r²SCAN predicts that Ba2Y2O5 (C2/m) has a hole effective mass mh* harmonically averaged over directions of 1.378 m0, a polycrystalline shear modulus in the Voigt-Reuss-Hill approximation of 44.47 GPa, an aggregate Young's modulus Y (VRH) of 117.3 GPa, a Hill-averaged Poisson ratio of 0.319, a longitudinal wave speed cL in a polycrystal of 5.443 km/s and a vt (polycrystal) of 2.804 km/s.
GGA-PBEsol predicts that AgSbO2 (P21/m) has a hole effective mass mh* harmonically averaged over directions of 0.876 m0, a polycrystalline shear modulus in the Voigt-Reuss-Hill approximation of 14.07 GPa, an aggregate Young's modulus Y (VRH) of 35.95 GPa, a frequency of the highest optical mode at Γ in the computed cell of 656.0 1/cm, a Hill-averaged Poisson ratio of 0.277 and a longitudinal wave speed cL in a polycrystal of 2.671 km/s.
LDA predicts that Ba3AsPS8 (P3m1) (remark: doubtful) has a hole effective mass mh* harmonically averaged over directions of 0.614 m0.
HSE06+D3(BJ) gives GeS2 (P21/c) a hole effective mass mh* harmonically averaged over directions of 0.769 m0.
HSE gives Zn3P2O8 (P-1) a hole effective mass mh* harmonically averaged over directions of 1.670 m0 and a median optical transition energy of 13.64 eV.
LDA gives RbGaF3 (P-1) (remark: doubtful) a hole effective mass mh* harmonically averaged over directions of 5.209 m0.
LDA gives KCuTe (P-6m2) a hole effective mass mh* harmonically averaged over directions of 0.235 m0.
SCAN gives Cs2KRbTeSe5 (Cm) a hole effective mass mh* harmonically averaged over directions of 2.181 m0.
r²SCAN gives BaHfP2O8 (C2/m) (remark: doubtful) a hole effective mass mh* harmonically averaged over directions of 2.831 m0.
rev-vdW-DF2 gives Al4S4TeSe (Cm) a hole effective mass mh* harmonically averaged over directions of 0.402 m0, a polycrystalline shear modulus in the Voigt-Reuss-Hill approximation of 18.62 GPa, an aggregate Young's modulus Y (VRH) of 46.77 GPa, a frequency of the highest optical mode at Γ in the computed cell of 472.2 1/cm, an Al2S2Se–Al2S2Te mixing energy (C2/m endmembers as reference) of 4.729 meV per atom and a Hill-averaged Poisson ratio of 0.256.
GGA-PBEsol predicts that CsLaTe2 (R-3m) has a hole effective mass mh* harmonically averaged over directions of 0.473 m0, a polycrystalline shear modulus in the Voigt-Reuss-Hill approximation of 14.36 GPa, an aggregate Young's modulus Y (VRH) of 36.53 GPa, a C11 of 45.80 GPa and a C12 of 14.09 GPa.
GGA-PBEsol gives Pb4SSe2Te (R3m) (remark: doubtful: the gap is so narrow that the bands may be inverted) a hole effective mass mh* harmonically averaged over directions of 0.103 m0.
HISS predicts that Zn3STe2 (Imm2) (remark: doubtful) has a hole effective mass mh* harmonically averaged over directions of 0.289 m0.
GGA-PBEsol predicts that MgHgS2 (Cm) has a hole effective mass mh* harmonically averaged over directions of 1.141 m0, a polycrystalline shear modulus in the Voigt-Reuss-Hill approximation of 21.64 GPa, an aggregate Young's modulus Y (VRH) of 57.46 GPa, a Hill-averaged Poisson ratio of 0.328 and a longitudinal wave speed cL in a polycrystal of 3.902 km/s.
GGA-PBEsol gives K4NaLiB2P4 (Cm) a hole effective mass mh* harmonically averaged over directions of 1.068 m0, a polycrystalline shear modulus in the Voigt-Reuss-Hill approximation of 10.17 GPa, an aggregate Young's modulus Y (VRH) of 26.55 GPa, a frequency of the highest optical mode at Γ in the computed cell of 1134 1/cm, a K2NaBP2–K2LiBP2 mixing energy (C2/m endmembers as reference) of 4.631 meV per atom and a Hill-averaged Poisson ratio of 0.306.
r²SCAN gives W2S2SeTe (Cm) a hole effective mass mh* harmonically averaged over directions of 0.933 m0.
r2SCAN+rVV10 predicts that Ti3Pt2NiSi3 (P3m1) has a hole effective mass mh* harmonically averaged over directions of 1.996 m0.
r²SCAN gives Ga2ScAlO6 (R3) a hole effective mass mh* harmonically averaged over directions of 2.056 m0, a polycrystalline shear modulus in the Voigt-Reuss-Hill approximation of 103.4 GPa, an aggregate Young's modulus Y (VRH) of 268.5 GPa, a GaAlO3–GaScO3 mixing energy (R3c endmembers as reference) of 16.65 meV per atom, a Hill-averaged Poisson ratio of 0.298 and a longitudinal wave speed cL in a polycrystal of 8.356 km/s.
mBEEF gives a sheet of CaS2C2O6F6 (R-3) (1-layer slab) a hole effective mass mh* harmonically averaged over directions of 5.628 m0.
r²SCAN gives CdZn3SeS2Te (Imm2) a hole effective mass mh* harmonically averaged over directions of 0.323 m0 and a CdZn3Se3Te–CdZn3S3Te mixing energy (Imm2 endmembers as reference) of 0.337 meV per atom.
r2SCAN+D3(BJ) gives a sheet of Sn2S3Se (P-1) (2-layer slab) (remark: doubtful) a hole effective mass mh* harmonically averaged over directions of 0.495 m0.
rev-vdW-DF2 predicts that a sheet of W3MoS8 (Pm) (2-layer slab) has a hole effective mass mh* harmonically averaged over directions of 1.055 m0.
GGA-PBEsol gives InGa4PAs4 (Imm2) a hole effective mass mh* harmonically averaged over directions of 0.072 m0, a polycrystalline shear modulus in the Voigt-Reuss-Hill approximation of 39.89 GPa, an aggregate Young's modulus Y (VRH) of 100.3 GPa, a Hill-averaged Poisson ratio of 0.257 and an empirically estimated Vickers hardness of 6.024 GPa.
LDA gives a sheet of SnZrO3 (R-3) (3-layer slab) a hole effective mass mh* harmonically averaged over directions of 0.595 m0.
mBJ predicts that MgAg2GeSe4 (C2) has a hole effective mass mh* harmonically averaged over directions of 0.700 m0 and a median optical transition energy of 5.657 eV.
M06-SX predicts that BeAg2Cl4 (I-42m) (remark: doubtful: it relaxed to a cell whose proportions differ from the given one's by over 8%) has a hole effective mass mh* harmonically averaged over directions of 1.305 m0.
MN12-L predicts that Na10CuAgAs4 (P2/m) has a hole effective mass mh* harmonically averaged over directions of 0.704 m0.
GGA-PBEsol predicts that Mg3CdSeTe3 (Amm2) has a hole effective mass mh* harmonically averaged over directions of 0.389 m0, a polycrystalline shear modulus in the Voigt-Reuss-Hill approximation of 12.66 GPa, an aggregate Young's modulus Y (VRH) of 34.35 GPa, a frequency of the highest optical mode at Γ in the computed cell of 284.6 1/cm, a Cd4SeTe3–Mg4SeTe3 mixing energy (Amm2 endmembers as reference) of 11.77 meV per atom and a Hill-averaged Poisson ratio of 0.356.
LDA predicts that SrSnO2 (Pmmn) (remark: doubtful) has a hole effective mass mh* harmonically averaged over directions of 1.741 m0.
r²SCAN gives a sheet of Sn2Pt2SSe7 (Cm) (1 layer) a hole effective mass mh* harmonically averaged over directions of 0.435 m0.
GGA-PBEsol predicts that CsRb2TaS2Se2 (Fmm2) has a hole effective mass mh* harmonically averaged over directions of 1.421 m0, a polycrystalline shear modulus in the Voigt-Reuss-Hill approximation of 6.92 GPa, an aggregate Young's modulus Y (VRH) of 18.19 GPa, a frequency of the highest optical mode at Γ in the computed cell of 427.6 1/cm, a Rb3TaS2Se2–Cs3TaS2Se2 mixing energy (Fmm2 endmembers as reference) of -5.512 meV per atom and a Hill-averaged Poisson ratio of 0.314.
GGA-PBEsol gives Mg6Se2STe3 (P31m) (remark: doubtful) a hole effective mass mh* harmonically averaged over directions of 0.467 m0.